formula, space group, case, theory, remark, result
IrNiCuAl, Pmmm, -, revTPSS, doubtful: it includes the strain energy of another functional's geometry, heat of formation -0.37 eV atom⁻¹
Al2BIn3P6, "P3m1, #156", under 1.5 GPa, r²SCAN, -, unit-cell edge length a 3.900 Å; c lattice constant 19.33 Å; mass density 3.880 g cm⁻³; nearest-neighbor distance averaged over all atoms 2.317 Å; shortest B–X distance (X in the first shell) 1.932 Å; distance from boron to the furthest atom in its first coordination sphere 1.932 Å
CaSn2Te3, "P-3m1, #164", -, rSCAN, -, cell volume per atom 33.0 Å^3/atom
PdSe4Sn, "P21/c, #14", -, HSE06, -, theoretical band gap Eg 0.00 eV
Pb4S4SeZn, "R3m, #160", -, MACE-MPA-0 (machine-learned potential), -, heat of formation -0.50 eV atom⁻¹
FeSi2Ta2, "P4/mbm, #127", -, PBEsol+DMFT, -, highest long-lived on-site d-electron moment in the paramagnetic (PM) phase 0.125 μB; largest instantaneous d-shell magnetic moment 1.692 μB; quasi-particle mass in units of the bare band mass 1.101
Nb2NiSb, "P21/m, #11", -, PET-OMat-S (machine-learned potential), -, softest optical mode frequency at q = 0 (negative if unstable) 68.88 cm-1
Co8Ag, I4/mmm, -, PBEsol+SOC, -, net spin moment 1.49 Bohr magnetons per atom
Ba2Fe3O9Sr, "P-3m1, #164", -, r²SCAN, doubtful: the cell's symmetry or starting geometry may have kept it from a lower structure, shortest Fe–X distance (X in the first shell) 1.945 Å; distance from iron to the furthest atom in its first coordination sphere 1.957 Å
BaHfO8V2, "P-3m1, #164", -, DD-r²SCANH, -, theoretical band gap Eg 5.72 eV
SiTi3, "Fm-3m, #225", -, HISS, -, theoretical band gap Eg 0.00 eV
Ni4PdPt2, "C2/m, #12", -, PET-OMat-S (machine-learned potential), -, G_Hill 66.27 GPa; Hill-averaged Young's modulus 179.2 GPa; Hill-averaged Poisson ratio 0.352; aggregate compressional wave velocity VP 4.652 km/s; vt (polycrystal) 2.224 km/s; θD from elastic constants 317.1 K